DFT results

DFT-r2SCAN run on Ti2CN [I4_1/amd, No. 141], interstitial Ir diffusion, ordered alloy finished: Q_B(Ir, TS) from Bader charge analysis = -0.07 e, Ir magnetic moment at the saddle point = 0 μ_B, relaxation volume ΔV_rel at the transition state = 28.3 Å³, closest Ir-N contact in the saddle-point configuration = 1.96 Å, closest Ir-C contact in the saddle-point configuration = 1.99 Å, closest Ir-Ti contact in the saddle-point configuration = 2.17 Å
DFT-r2SCAN run on TiSi [Pnma], Ir migration by the interstitial mechanism, axes b < c < a finished: Bader charge of Ir in the lowest-energy configuration = -2.07 e, local magnetic moment on Ir in the most stable configuration = 0 μ_B, relaxation volume Ω_rel of the lowest-energy state = 25.3 Å³, d_min(Ir-Si) in the lowest-energy configuration = 2.32 Å, d_min(Ir-Ti) in the lowest-energy configuration = 2.36 Å
DFT-r2SCAN run on molybdenum phosphide (MoP) [P-6m2, No. 187], Ir diffusion by exchange with a vacancy, substitutional on the P site, paired with V_P finished: Q_B(Ir, TS) from Bader charge analysis = -0.89 e, Ir magnetic moment at the saddle point = 0 μ_B, relaxation volume ΔV_rel at the transition state = 3.4 Å³, closest Ir-Mo contact in the saddle-point configuration = 2.51 Å, closest Ir-P contact in the saddle-point configuration = 3.16 Å
DFT-r2SCAN run on interstitial Ir in amorphous GeSe, total charge 0, sample mean over the set of cells (remark: a learned potential made the glass; a saddle is unconfirmed) finished: Bader charge of Ir at the transition state of migration = -0.29 e, M_tot at the migration TS = 1 μ_B, Ir nearest-neighbor distance at the top of the migration barrier = 2.33 Å, saddle-point strain energy of the amorphous network during migration = 2.58 eV
DFT-r2SCAN run on interstitial Ir in amorphous Al2SiO5, total charge +1, sample mean over the set of cells (remark: a learned potential made the glass; a saddle is unconfirmed) finished: Bader charge of Ir at the transition state of migration = 0.24 e, M_tot at the migration TS = 0.0 μ_B, Ir nearest-neighbor distance at the top of the migration barrier = 2.00 Å, saddle-point strain energy of the amorphous network during migration = 3.62 eV
DFT-r2SCAN run on interstitial Ir in amorphous CaMgSi2O6, charge state +3, averaged over the lowest-energy site in each cell (remark: a learned potential made the glass) finished: net Bader charge of Ir = 1.35 e, net spin moment = 0.0 μ_B
r2SCAN on r2SCAN+rVV10 geometries run on Ir(111)-(2×2)-O (θ = 1/4, fcc sites), surface Ir atom (bonded to 9 Ir, and to O and C of the adsorbate; 1.3 Å below the adsorbate-free surface's top heavy atom) beside reacted Cr(CO)6 (split into C4CrO4 (on Ir), CO2 (with O from the slab, with no bond to the surface) and CO (on Ir)), θ = 0.98 nm⁻² (remark: other products may be lower) finished: ground-state QTAIM charge of Ir = 0.14 e, net Bader charge of the core-ionized iridium atom, core-hole charge included = -0.03 e
r2SCAN on r2SCAN+rVV10 geometries run on hydroxylated α-Al2O3(0001) surface with 15.3 bridging OH groups per nm², Ir atom (in a molecule with no bond to the surface; bonded to 6 O) of intact adsorbed Ir(acac)3, θ = 0.73 nm⁻² finished: ground-state QTAIM charge of Ir = 1.57 e, net Bader charge of the core-ionized iridium atom, core-hole charge included = 1.53 e, increase in the adsorbate's Bader electron population with the core hole (an overestimate of the charge transfer) = 0.05
DFT-r2SCAN run on an extra Ir atom in amorphous Si4O5N2, charge 0, mean over cells' lowest sites (remark: a learned potential made the glass) finished: net Bader charge of Ir = -0.32 e, net spin moment = 1 μ_B
DFT-r2SCAN run on interstitial Ir in amorphous LaAlO3, charge state +3, averaged over the lowest-energy site in each cell (remark: a learned potential made the glass) finished: net Bader charge of Ir = 1.27 e, net spin moment = 1 μ_B
DFT-r2SCAN run on Ta4N5 [I4/m, No. 87], interstitial Ir diffusion finished: Bader charge of Ir in the lowest-energy configuration = -0.10 e, local magnetic moment on Ir in the most stable configuration = 0 μ_B, relaxation volume Ω_rel of the lowest-energy state = 10.0 Å³, d_min(Ir-N) in the lowest-energy configuration = 1.97 Å
DFT-r2SCAN run on NbC [Fm-3m], Ir migration by the interstitial mechanism finished: Q_B(Ir, TS) from Bader charge analysis = -0.33 e, Ir magnetic moment at the saddle point = 0 μ_B, relaxation volume ΔV_rel at the transition state = 25.5 Å³, closest Ir-C contact in the saddle-point configuration = 1.93 Å, closest Ir-Nb contact in the saddle-point configuration = 2.17 Å